Task: estimate the r2SCAN+rVV10 result for RbLiCdTe2 in No. 119.
Answer: net magnetic moment μ 0.0 μB per atom

Q: What does AMSET (on r2SCAN's bands) give for Ga3AlN4 in No. 6?
A: The electron mobility in the cell is 1217.1 cm²/Vs and the hole mobility μ_p in the solar cell is 76.5 cm²/Vs.

Task: estimate the r2SCAN+U result for the (110) surface of Ba7SrTi8O24 in I4mm.
Answer: E_surf 1.3 J m-2

Q: What does r2SCAN give for a (1-21)-oriented Fe13Ge2 surface in No. 2?
A: The electron work function is 4.7 eV.